DFT results

According to DFT-HSE06, a cobalt interstitial (Co_i) in monoclinic hafnia (charge +1, spin 1, about Ci symmetry, nucleus: Hf with 7 O at 2.04 to 2.24 Å, 3.79 Å from the atom with the most spin, mean of 2 alike) (remark: hardly checked against measurements for such a metal; the isotropic part lacks core polarization) has a ¹⁷⁷Hf HFC principal value Aii (lowest in magnitude) of 0.27 MHz, a ¹⁷⁷Hf HFC principal value Aii (second largest in magnitude) of 0.39 MHz and a hafnium-177 hyperfine interaction tensor eigenvalue farthest from zero of 0.77 MHz.

According to r²SCAN+rVV10, the reaction HfCl4 → HfCl3* + Cl* at a full inhibitor layer of ethanol (bound by EtOH → C2H5O* + ½ H2; 5.9 per nm²) on clean Mo(110) (cell footprint 1.54 nm²) (remark: not checked against measurements; a higher saddle may lie on the way; from a constrained structure, not a true saddle; includes a rearrangement of the surface; the inhibitors move aside, over an unknown barrier; the top may be a constrained point on the way into the layer) has a transition-state level, with the zero of energy at the separated reactants of 0.36 eV and an inhibitor-induced shift in transition-state energy (inhibited minus uninhibited surface, each at its best site) of 3.54 eV.

At the RPBE//r²SCAN+rVV10 level, the reaction H2 → H* + H* (with one H going to the surface's O) on Ru(0001)-(2×2)-O (0.25 ML, hcp sites) (cell footprint 1.01 nm²) (remark: not checked against measurements) shows a reaction energy before product desorption, relative to the separated reactants, with the surface annealed of -0.08 eV.

At the r²SCAN-D4//ωB97X-D3(BJ) level, the gas-phase ligand exchange Mo(CH2CHCH2)Cp(CO)2 + Al(CH3)3 → Mo(CH2CHCH2)(CH3)(CO)2 + Al(CH3)2Cp (remark: not checked against measurements) shows a ΔH of reaction at 298 K of 200.6 kJ/mol.

At the DFT-r2SCAN level, the germanium–nitrogen complex (Ge_Si–N_Si) in diamond cubic silicon (Fd-3m) (minimum-energy configuration at every charge state) shows a relaxation volume of the defect with charge +1, electron chemical potential at the VBM of -21.3 Å3, an Ω_rel for q = +1 with EF at the conduction-band minimum of -24.1 Å3, a rate of change of the formation energy with equibiaxial tensile strain in (001), charge +1, Fermi level at the top of the valence band of 163 meV/%, a strain sensitivity of the defect formation energy under [110] uniaxial tensile stress, signed minimum over orientations (q = +1, Fermi level at VBM) of 66 meV/% and an upper limit over orientations of the formation energy vs. tensile strain slope, uniaxial stress along [110], charge +1, Fermi energy at the valence band edge of 87 meV/%.

According to ωB97M-V//ωB97X-D3(BJ), the gas-phase dissociation SiCl3(OPh) → SiCl2(OPh) + Cl (remark: not checked against measurements) has a bond strength (BDE, 0 K) of 4.90 eV.

At the PBEsol + Landauer transport level, the Σ21 (541)[-111] symmetric tilt grain boundary in fcc Ag (remark: the same calculation in r2SCAN missed its lab check) shows a resistance–area product (RA) of 0.111 fΩ m², an average electron reflection coefficient of 9.02 % and a Landauer–Büttiker conductance per unit area of 0.8151 ×10¹⁵ S/m².

At the r²SCAN + spin-orbit coupling level, Ba5 Sn3 (I4/mcm) (r2SCAN-relaxed structure) (remark: its Fermi surface is small, so slight doping could change this greatly) shows an areal ballistic conductance for transport normal to the (001) plane of 0.0211 ×10¹⁵ S/m², an areal ballistic conductance for transport normal to the (100) plane of 0.0460 ×10¹⁵ S/m², an areal ballistic conductance for transport normal to the (110) plane of 0.0476 ×10¹⁵ S/m², an areal ballistic conductance for transport normal to the (101) plane of 0.0433 ×10¹⁵ S/m² and an areal ballistic conductance for transport normal to the (111) plane of 0.0458 ×10¹⁵ S/m².